With PBEsol, we obtain for RbCu2VS4 (Ama2, orthorhombic) (+4.5% shear strain between [100] and [010]) a lowest zone-centre optic mode frequency (negative when imaginary) of 47.80 cm^-1.
Calculations on MgAg2SiS4 (I-4, tetragonal) with HISS yield a lowest zone-centre optic mode frequency (negative when imaginary) of 41.04 cm^-1.
With HSE06, we obtain for Ca2InGaN2 (P4mm, tetragonal) (at 6 GPa) a lowest zone-centre optic mode frequency (negative when imaginary) of 115.6 cm^-1.
With PBEsol, we obtain for Pt8NiPd (P4/m) (+1.6% biaxial strain in the (001) plane, other dimensions held) a lowest zone-centre optic mode frequency (negative when imaginary) of 76.13 cm^-1.
Calculations on HfScCu (I4mm, tetragonal) with PBEsol yield a lowest zone-centre optic mode frequency (negative when imaginary) of 126.0 cm^-1.
With PBEsol, we obtain for MgGa2SiP4 (I-42m) a lowest zone-centre optic mode frequency (negative when imaginary) of 104.8 cm^-1, an average high-frequency dielectric constant of 9.993, a lattice thermal conductivity (κxx + κyy + κzz)/3 at room temperature of 25.17 W m-1 K-1, a basal-plane (⊥ c) lattice thermal conductivity at room temperature of 25.96 W m-1 K-1, a lattice thermal conductivity κL along c at room temperature of 23.58 W m-1 K-1 and an isotopically pure lattice thermal conductivity κ_pure at room temperature, averaged over x, y and z of 25.68 W m-1 K-1.
With r2SCAN+D3(BJ), we obtain for InAl3AsSb3 (Cm, monoclinic) a lowest zone-centre optic mode frequency (negative when imaginary) of 41.03 cm^-1.
Calculations on AgCo7 (P4/mmm, tetragonal) with r2SCAN yield a lowest zone-centre optic mode frequency (negative when imaginary) of 74.32 cm^-1.